Calculated properties

r²SCAN+rVV10 gives the band of the N-H stretch of weakly hydrogen-bonded NH bonded to three Ga (6 modes per cell) on GaN(10-10) with 1 ML NH2 atop surface Ga and 1 ML H atop surface N (one per site) (1.0 nm² cell) a harmonic wavenumber of the band's lowest mode of 3327 cm-1 and a harmonic wavenumber of the band's highest mode of 3331 cm-1.